First-principles data

## pyrochlore Tl₂Mn₂O₇, (331) slab
DFT (r2SCAN) results
E_surf: 1.24 J/m²